Computed values

When Rb₃Sc₃Se₅Te (Cm) is calculated with DFT (LDA) (remark: doubtful: it includes the strain energy of another functional's geometry), the mixing energy relative to RbScTe₂ and RbScSe₂ in the R3̄m structure is 9.899 meV atom⁻¹. When Rb₃Sc₃Se₂Te₄ (C2/m) is calculated with hybrid DFT (HSE06) (remark: doubtful: it includes the strain energy of another functional's geometry), the mixing energy relative to RbScTe₂ and RbScSe₂ in the R3̄m structure is 13.47 meV atom⁻¹.